DFT results

rhombohedral Bi$_{6}$AuPd(11-20) slab (R-3), 10.5 Å thick film
functional: LDA
DOS within ~0.2 eV of E$_{F}$: 0.448 states/eV per atom

orthorhombic AlCa$_{2}$Si(010) slab (Amm2), 11.1 Å thick film
functional: HSE06
DOS within ~0.2 eV of E$_{F}$: 0.295 states/eV per atom

tetragonal SnPtRuSc(100) slab (I-4m2), 8.6 Å thick film
functional: HISS
DOS within ~0.2 eV of E$_{F}$: 0.314 states/eV per atom

orthorhombic Ga$_{2}$PtCa (Cmcm)
functional: WC
DOS within ~0.2 eV of E$_{F}$: 0.421 states/eV per atom

TlSe-type GaInSe$_{2}$ (I4/mcm)
functional: r2SCAN+D3(BJ)-ATM
DOS within ~0.2 eV of E$_{F}$: 0.079 states/eV per atom

monoclinic Zr$_{2}$Hf$_{3}$N$_{4}$ (C2/m)
functional: vdW-DF-C09
DOS within ~0.2 eV of E$_{F}$: 0.370 states/eV per atom

rhombohedral Sc$_{2}$MgO(11-20) slab (R3m), 8.0 Å thick film
functional: v2-sregTM
DOS within ~0.2 eV of E$_{F}$: 0.928 states/eV per atom

Sc2Pt4AlSi (Amm2)
functional: r2SCAN
DOS within ~0.2 eV of E$_{F}$: 0.299 states/eV per atom

tetragonal Cu$_{4}$Ni$_{4}$Rh(110) slab (I4/mmm), 10.7 Å thick film
functional: HSE06
DOS within ~0.2 eV of E$_{F}$: 0.229 states/eV per atom
spin polarisation in the vicinity of the Fermi level: 19.38 %
highest spin magnetic moment among all atomic sites: 1.007 Bohr magnetons

Hf3Mn2Fe (P4/mmm), (110) surface, 8.8 Å film
functional: r2SCAN
DOS within ~0.2 eV of E$_{F}$: 0.729 states/eV per atom
spin polarisation in the vicinity of the Fermi level: -61.42 %
highest spin magnetic moment among all atomic sites: 3.232 Bohr magnetons

Ir$_{5}$Cr, (10-10) film, film thickness ca. 12 Å, Miller–Bravais indices {11-20} in the underlying hexagonal lattice
functional: HSE06
DOS within ~0.2 eV of E$_{F}$: 0.869 states/eV per atom

hexagonal Ti$_{5}$Mg(11-20) slab (P-6m2), 8.8 Å thick film
functional: LDA
DOS within ~0.2 eV of E$_{F}$: 1.314 states/eV per atom

tetragonal ZrSc$_{3}$(110) slab (P4/mmm), 9.0 Å thick film
functional: PBEsol
DOS within ~0.2 eV of E$_{F}$: 1.845 states/eV per atom

trigonal Pd$_{2}$ZrLaSb$_{2}$(10-10) slab (P-3m1), 7.9 Å thick film
functional: r2SCAN
DOS within ~0.2 eV of E$_{F}$: 0.557 states/eV per atom

Sc2ZrN3 (P-3m1), (11-20) surface, 9.5 Å film
functional: HSE12s
DOS within ~0.2 eV of E$_{F}$: 0.231 states/eV per atom

Y$_{3}$PSe$_{2}$, (10-10) film, t$_{film}$ ≈ 14 Å, surface ∥ parent {211}_cubic, outermost Y → In
functional: PBEsol
DOS within ~0.2 eV of E$_{F}$: 0.222 states/eV per atom

tetragonal ScGdSi(100) slab (I4/mmm), 4.2 Å thick film
functional: HSE06
DOS within ~0.2 eV of E$_{F}$: 0.440 states/eV per atom
spin polarisation in the vicinity of the Fermi level: 95.77 %
highest spin magnetic moment among all atomic sites: 7.307 Bohr magnetons

Hf8Si (I4/mmm), (100) surface, 18.6 Å film
functional: MS0
DOS within ~0.2 eV of E$_{F}$: 0.939 states/eV per atom

trigonal Cu$_{2}$LaSrSb$_{2}$(11-20) slab (P-3m1), 4.4 Å thick film
functional: SG4
DOS within ~0.2 eV of E$_{F}$: 0.685 states/eV per atom

PdMnYSi$_{2}$, (100) film, thickness ~8 Å, Re replacing the outermost Mn atoms
functional: PBEsol
DOS within ~0.2 eV of E$_{F}$: 0.700 states/eV per atom
spin polarisation in the vicinity of the Fermi level: -37.32 %
highest spin magnetic moment among all atomic sites: 1.055 Bohr magnetons

Pt2Ni8Ga (C2/m), (110) surface, 3.5 Å film
functional: HISS
DOS within ~0.2 eV of E$_{F}$: 0.237 states/eV per atom
spin polarisation in the vicinity of the Fermi level: 0.11 %
highest spin magnetic moment among all atomic sites: 1.006 Bohr magnetons

monoclinic ZnCu$_{5}$Au$_{4}$(010) slab (C2/m), 5.8 Å thick film
functional: BLYP
DOS within ~0.2 eV of E$_{F}$: 0.325 states/eV per atom

LaAg2Zn2 (I4/mmm), (100) surface, 4.3 Å film
functional: HSE06
DOS within ~0.2 eV of E$_{F}$: 0.701 states/eV per atom

tetragonal Ni$_{2}$La$_{3}$N$_{3}$P$_{2}$(100) slab (I4/mmm), 7.5 Å thick film
functional: r2SCAN
DOS within ~0.2 eV of E$_{F}$: 0.477 states/eV per atom